Computed values

When orthorhombic La1 Sn1 [No. 65] is calculated with DFT-r2SCAN, the avg. Bader vol. (La) is 25.3 Å³ and the avg. Bader vol. (Sn) is 34.7 Å³.

When orthorhombic Mn3 Zn5 [No. 65] is calculated with DFT-r2SCAN, the avg. Bader vol. (Mn) is 13.2 Å³ and the avg. Bader vol. (Zn) is 14.6 Å³.

We ran DFT-r2SCAN on Rh6Ga5Al [Immm] and found that its avg. Bader vol. (Rh) is 17.1 Å³, its avg. Bader vol. (Ga) is 10.8 Å³ and its avg. Bader vol. (Al) is 5.2 Å³.

We ran r2SCAN+rVV10 on orthorhombic Br4 Ce3 O4 Sc1 [No. 38] and found that its avg. Bader vol. (Ce) is 18.4 Å³, its avg. Bader vol. (Sc) is 10.4 Å³, its avg. Bader vol. (O) is 12.4 Å³ and its avg. Bader vol. (Br) is 32.1 Å³.

When orthorhombic Cs2 Mg1 Te2 [No. 72] is calculated with r2SCAN+rVV10, the avg. Bader vol. (Cs) is 42.8 Å³, the avg. Bader vol. (Mg) is 7.4 Å³ and the avg. Bader vol. (Te) is 61.9 Å³.

When rhombohedral ordered Ga₁.₅Al₀.₅O₃ [No. 148] is calculated with DFT-r2SCAN, the avg. Bader vol. (Ga) is 7.0 Å³, the avg. Bader vol. (Al) is 3.3 Å³ and the avg. Bader vol. (O) is 11.5 Å³.

When orthorhombic Ga1 In1 Sn1 [No. 69] is calculated with DFT-r2SCAN, the avg. Bader vol. (In) is 25.2 Å³, the avg. Bader vol. (Ga) is 19.9 Å³ and the avg. Bader vol. (Sn) is 27.4 Å³.

When Mn2Ti3O8 [C2/m] is calculated with r2SCAN+U, the avg. Bader vol. (Mn) is 11.0 Å³, the avg. Bader vol. (Ti) is 6.8 Å³ and the avg. Bader vol. (O) is 13.2 Å³.

We ran DFT-r2SCAN on tetragonal Ga1 Ir1 Ni1 V1 [No. 119] and found that its avg. Bader vol. (V) is 9.3 Å³, its avg. Bader vol. (Ni) is 11.7 Å³, its avg. Bader vol. (Ir) is 19.3 Å³ and its avg. Bader vol. (Ga) is 11.4 Å³.

When monoclinic Ca1 Se4 Sr1 Y2 [No. 10] is calculated with r2SCAN+rVV10, the avg. Bader vol. (Sr) is 18.3 Å³, the avg. Bader vol. (Ca) is 14.1 Å³, the avg. Bader vol. (Y) is 16.3 Å³ and the avg. Bader vol. (Se) is 34.7 Å³.

When triclinic C₉H₁₂BrNO₃S [No. 2] is calculated with r2SCAN+rVV10, the avg. Bader vol. (C) is 8.7 Å³, the avg. Bader vol. (H) is 6.2 Å³, the avg. Bader vol. (O) is 16.8 Å³, the avg. Bader vol. (N) is 11.5 Å³, the avg. Bader vol. (S) is 5.6 Å³ and the avg. Bader vol. (Br) is 34.0 Å³.

When tetragonal Bi1 Sc5 Si2 [No. 140] is calculated with DFT-r2SCAN, the avg. Bader vol. (Sc) is 14.1 Å³, the avg. Bader vol. (Si) is 29.1 Å³ and the avg. Bader vol. (Bi) is 41.2 Å³.

When orthorhombic dititanium oxide [No. 63] is calculated with DFT-r2SCAN, the avg. Bader vol. (Ti) is 12.8 Å³ and the avg. Bader vol. (O) is 10.3 Å³.

We ran DFT-r2SCAN on La5Co2B6 [R-3m] and found that its avg. Bader vol. (La) is 27.7 Å³, its avg. Bader vol. (Co) is 16.0 Å³ and its avg. Bader vol. (B) is 8.5 Å³.

When monoclinic K1 Se8 Ti5 [No. 12] is calculated with DFT-r2SCAN, the avg. Bader vol. (K) is 21.9 Å³, the avg. Bader vol. (Ti) is 10.3 Å³ and the avg. Bader vol. (Se) is 29.2 Å³.

We ran r2SCAN+rVV10 on orthorhombic Ba2 F2 Se3 Sn1 [No. 62] and found that its avg. Bader vol. (Ba) is 24.7 Å³, its avg. Bader vol. (Sn) is 19.9 Å³, its avg. Bader vol. (Se) is 34.6 Å³ and its avg. Bader vol. (F) is 14.6 Å³.

We ran r2SCAN+rVV10 on triclinic CH₅N₅O₆PbS [No. 2] and found that its avg. Bader vol. (Pb) is 23.6 Å³, its avg. Bader vol. (C) is 6.7 Å³, its avg. Bader vol. (N) is 10.1 Å³, its avg. Bader vol. (H) is 2.9 Å³, its avg. Bader vol. (S) is 30.3 Å³ and its avg. Bader vol. (O) is 14.9 Å³.

When rhombohedral Fe3 Ta1 [No. 160] is calculated with DFT-r2SCAN, the avg. Bader vol. (Ta) is 15.1 Å³ and the avg. Bader vol. (Fe) is 12.5 Å³.

When orthorhombic Mg1 Po2 Tl2 [No. 72] is calculated with r2SCAN+rVV10, the avg. Bader vol. (Mg) is 7.4 Å³, the avg. Bader vol. (Tl) is 34.9 Å³ and the avg. Bader vol. (Po) is 51.3 Å³.

We ran DFT-r2SCAN on K3SbO4 [P2/c] and found that its avg. Bader vol. (K) is 18.9 Å³, its avg. Bader vol. (Sb) is 9.8 Å³ and its avg. Bader vol. (O) is 15.7 Å³.

We ran DFT-r2SCAN on tetragonal Nb1 Zn5 Zr4 [No. 123] and found that its avg. Bader vol. (Zr) is 16.7 Å³, its avg. Bader vol. (Nb) is 17.4 Å³ and its avg. Bader vol. (Zn) is 19.0 Å³.

When tetragonal Al2 Bi1 P1 [No. 122] is calculated with r2SCAN+rVV10, the avg. Bader vol. (Al) is 8.8 Å³, the avg. Bader vol. (Bi) is 46.7 Å³ and the avg. Bader vol. (P) is 37.1 Å³.

When hexagonal Ga1 Pd1 Zr1 [No. 194] is calculated with DFT-r2SCAN, the avg. Bader vol. (Zr) is 14.5 Å³, the avg. Bader vol. (Pd) is 20.6 Å³ and the avg. Bader vol. (Ga) is 16.2 Å³.

When monoclinic silver tetrachloroaurate [No. 15] is calculated with r2SCAN+rVV10, the avg. Bader vol. (Ag) is 20.0 Å³, the avg. Bader vol. (Au) is 19.1 Å³ and the avg. Bader vol. (Cl) is 26.2 Å³.